Simulation summary

Li<sub>2</sub>MgCl<sub>4</sub> (Imma) was studied in r2SCAN, where its highest Γ-point phonon frequency without LO–TO splitting equals 389 cm^-1, its frequency of the most intense IR-active mode equals 263 cm^-1, its IR intensity ratio I<sub>max</sub>/ΣI equals 18 %, its maximum IR mode intensity equals 363 km/mol per formula unit and its ΣI_IR/V (all modes) equals 14.04 km/mol per Å³. ZnBeF<sub>4</sub> (zinc tetrafluoroberyllate) (I4<sub>1</sub>/a) was studied in r2SCAN, where its atomic volume equals 9.4 Å³ per atom. Mg<sub>2</sub>Ge (magnesium germanide) (P6<sub>3</sub>/mmc) was studied in PBEsol, where its atomic volume equals 19.2 Å³ per atom. Within r2SCAN, Tl<sub>2</sub>Te<sub>3</sub> (dithallium tritelluride) (C2/c) is found to have a lowest optic-mode frequency ω<sub>opt</sub>,min of 20 cm^-1, a lowest polar phonon frequency of 20 cm^-1 and a width of the negative-permittivity region between 30 and 330 cm⁻¹ of 1 cm^-1. Within r2SCAN, LuPdAu<sub>2</sub> (P4/mmm) is found to have a D<sub>calc</sub> of 15.31 g cm⁻³, an energy relative to the most stable decomposition products of 114 meV atom⁻¹, a cohesive energy of 4.53 eV per atom and a DOS at the Fermi level of 0.49 per eV per atom. Within r2SCAN, LaGa<sub>2</sub>Al<sub>2</sub> (I4/mmm) (wavelength: 633, thickness: 10) is found to have a plasma energy (minimum over polarisation directions) of 4.79 eV, a R(633 nm) of 61 %, a −ε<sub>1</sub>/ε<sub>2</sub> at 633 nm of 0.20, a color coordinate L* of 81, a redness (a*) of 3 and a b* of 1. Within a calculation of effective masses (r²SCAN on HSE06's structure, without spin-orbit coupling), Ga5SbP4 (Imm2) is found to have an average hole effective mass of 0.28 mₑ, an electron DOS mass of 0.81 mₑ, a m*<sub>e</sub> along the lightest axis of 0.20 mₑ, a maximum directional electron effective mass of 0.49 mₑ, a CB to CB+1 separation ΔE at the CBM k-point of 0.56 eV and a DOS effective mass m<sub>d</sub>* for holes of 0.85 mₑ. K4BeSb2 (R-3m) was studied in r²SCAN+rVV10, where its calculated E<sub>gap</sub> equals 1.47 eV. Within r²SCAN+rVV10, V<sub>3</sub>PN (Cmcm) is found to have a D<sub>calc</sub> of 6.02 g cm⁻³, an energy relative to the most stable decomposition products of 18 meV atom⁻¹, a cohesive energy of 5.73 eV per atom and a DOS at the Fermi level of 0.62 per eV per atom. CaSn2Bi (P4/mmm) (wavelength: 633, thickness: 10) was studied in PBE, where its C*<sub>ab</sub> equals 7, its solar absorptance of a flat surface equals 21 %, its light transmittance τ<sub>v</sub> for a 10-nm-thick layer equals 25 % and its hyperbolic bandwidth equals 0.00 eV. Within r²SCAN+D4, LaIO4 (Cc) is found to have an atomic volume of 15.3 Å³ per atom. Within r2SCAN, V<sub>5</sub>Al<sub>2</sub>H<sub>3</sub> (R-3m) is found to have a magnetization M of 0.00 μB per atom. Within r2SCAN, LuIrP (Pnma) is found to have a D<sub>calc</sub> of 13.63 g cm⁻³, an energy relative to the most stable decomposition products of 72 meV atom⁻¹, a cohesive energy of 6.18 eV per atom and a DOS at the Fermi level of 0.44 per eV per atom. Zr<sub>3</sub>CdN (Pm-3m) was studied in r2SCAN, where its atomic volume equals 18.2 Å³ per atom. NaBe<sub>2</sub>As<sub>2</sub> (P-3m1) was studied in PBEsol, where its electron-phonon-coupling-weighted log-average phonon energy equals 9.1 meV, its λ<sub>L</sub> (clean limit) equals 60 nm, its superconducting coherence length in the clean limit equals 398 nm, its superconducting gap variation over the Fermi surface equals 42 % and its product λ⟨ω²⟩ of EPC constant and mean square phonon frequency equals 363 meV². Within r²SCAN+rVV10, Cs2TlBiBr6 (Fm-3m) is found to have an E<sub>f</sub> of -1.36 eV per atom. Within PBEsol, Zr<sub>5</sub>Pb<sub>3</sub>Sb (P6<sub>3</sub>/mcm) is found to have a full-QHA α<sub>V</sub>/3 at 300 K (PBEsol) of 10.6 ×10⁻⁶ K⁻¹ and a proportion of the expansion from γ > 0 modes offset by γ < 0 modes at 300 K in PBEsol of 0.0 %. Within HSE06, BaPoO<sub>3</sub> (Imma) is found to have a calculated E<sub>gap</sub> of 0.34 eV. Within r2SCAN, RhPtPbSb (P3m1) is found to have an E<sub>f</sub> of -0.36 eV per atom. Within r2SCAN, AgMoO<sub>2</sub>(PO<sub>4</sub>) (C2) is found to have a magnetization M of 0.00 μB per atom. Ba<sub>2</sub>Al<sub>2</sub>GeSi (P-6m2) was studied in phonons alone in PBEsol, at 300 K, where its electron mean free path at 300 K equals 1.8 nm. Within r²SCAN+D4, VO(OH) (vanadium oxyhydroxide) (Pmn2<sub>1</sub>) is found to have an atomic volume of 8.1 Å³ per atom. Within r2SCAN, La<sub>2</sub>MgGeO<sub>6</sub> (Fm-3m) is found to have an electron effective mass of 0.66 mₑ. Within HSE06, of the electrons alone, at long wavelengths, CaAu2Cl4 (I4/mcm) is found to have a birefringence of 0.214 and a refractive index (RI) of 1.911. Within r2SCAN, CaRhHgH (P-6m2) is found to have a D<sub>calc</sub> of 8.40 g cm⁻³, an energy relative to the most stable decomposition products of 52 meV atom⁻¹, a cohesive energy of 3.06 eV per atom and a DOS at the Fermi level of 0.33 per eV per atom. ThPd<sub>3</sub> (I4/mmm) was studied in r2SCAN, where its atomic volume equals 18.6 Å³ per atom. KN<sub>3</sub> (potassium azide) (C2/m) was studied in HSE06, where its calculated minimum direct band gap equals 5.74 eV. IrCd<sub>4</sub> (Im-3m) was studied in r2SCAN, where its magnetization M equals 0.00 μB per atom. ThTaN<sub>3</sub> (R-3c) was studied in r2SCAN, where its D<sub>calc</sub> equals 11.54 g cm⁻³ and its cohesive energy equals 7.34 eV per atom. Sr2MgMoO6 (I4/m) was studied in r²SCAN+U, where its magnetization M equals 0.00 μB per atom. Sr<sub>3</sub>B<sub>2</sub>Se<sub>6</sub> (R-3c) was studied in r²SCAN+rVV10 with independent particles and HSE06's gap, at long wavelengths, where its independent-particle birefringence Δn in the long-wavelength limit equals 0.362 and its static refractive index in the independent-particle approximation equals 2.25. Within r2SCAN, LaFePO (P4/nmm) is found to have a largest site-resolved magnetic moment of 2.64 Bohr magnetons, a saturation magnetization of 0.00 T and an E(lowest non-FM order) − E(FM) of -333 meV per magnetic atom.